First-principles data

Formula  Space group  System  Method  Work function [eV]
hexagonal InMgY(30-31) surface  P-62m  -  r2SCAN meta-GGA  3.76
TiPd2Al3  P4/mmm  (102) surface  r2SCAN meta-GGA  4.33
orthorhombic C4NbZr3(201) surface  Cmmm  -  r2SCAN meta-GGA  3.58
Hf2VIr3  R-3m  (01-15) surface  r2SCAN meta-GGA  4.26
tetragonal Ga2InPd7(116) surface  I4/mmm  -  r²SCAN+rVV10  4.79
tetragonal In4IrLi3(101) surface  I4/mmm  -  r²SCAN+rVV10  3.53
tetragonal AlGeRe(001) surface  P4/nmm  -  r2SCAN meta-GGA  4.79
Zr2Be2Tl  Cmmm  (061) surface  r2SCAN meta-GGA  4.04
Zr2Fe3Ge  P63/mmc  (11-20) surface  r2SCAN meta-GGA  4.03
trigonal As2MoTi(10-13) surface  P-3m1  -  r2SCAN meta-GGA  4.60
tetragonal Rh2Sb2Sr(103) surface  P4/nmm  -  r²SCAN+rVV10  3.94
SrIrIn2  Cmcm  (041) surface  r2SCAN meta-GGA  3.34
tetragonal InPPd5(112) surface  P4/mmm  -  r2SCAN meta-GGA  4.74
trigonal Co4Fe3Ge2(11-20) surface  P-3m1  -  r2SCAN meta-GGA  4.75
tetragonal Te4Zr5(110) surface  I4/m  -  r2SCAN meta-GGA  3.57
orthorhombic Ge2Pd3(111) surface  Cmcm  -  r²SCAN+rVV10  4.72